Calculated properties

DFT-r2SCAN run on Hf2FePdSb2 (I-42d, tetragonal) finished: largest ωLO among the polar modes = 291 cm-1
DFT-r2SCAN run on Ba3Lu4O9 (R3, rhombohedral), O 1s photoelectron line, reference: IrO2, in space group 136 finished: binding energy with respect to the top of the valence band = 527.76 eV, ΔBE = -2.24 eV, initial-state shift = -3.75 eV, core-level shift due to final-state effects = 1.51 eV
r2SCAN+rVV10 and r2SCAN run on In4As3P (P-43m, cubic) (remark: signs depend on the cell's orientation) finished: piezoelectric stress coefficient e14 = 0.06 C/m²
r2SCAN+rVV10 run on InAlSeS2 (Cmc2_1, orthorhombic), for T = 600 K finished: median heat-carrier MFP = 32 nm, median group velocity of heat-carrying phonons = 2.2 km/s, median relaxation time τ of the heat carriers = 13 ps
r2SCAN+rVV10 run on Mg2Cd2TeSe3 (C2, monoclinic) finished: atomic volume = 28.7 Å³ per atom
DFT-r2SCAN run on Bi7O5F11 (C2, monoclinic) finished: mean vibrational wavenumber of the Bi sublattice = 107 cm-1, mean vibrational wavenumber of the O sublattice = 413 cm-1, mean vibrational wavenumber of the F sublattice = 218 cm-1
DFT-r2SCAN run on RbGdW2O8 (C2/c, monoclinic) finished: one-dimensional r.m.s. amplitude of vibration of rubidium atoms at 0 K = 0.046 Å, one-dimensional r.m.s. amplitude of vibration of gadolinium atoms at 0 K = 0.031 Å, one-dimensional r.m.s. amplitude of vibration of tungsten atoms at 0 K = 0.027 Å, one-dimensional r.m.s. amplitude of vibration of oxygen atoms at 0 K = 0.057 Å
r2SCAN+U run on rhombohedral La2NiMnO6, for T = 300 K finished: 50% quantile of the κL-weighted phonon frequency distribution for a 100 nm grain size = 99 cm-1, 90% quantile of the κL-weighted phonon frequency distribution for a 100 nm grain size = 362 cm-1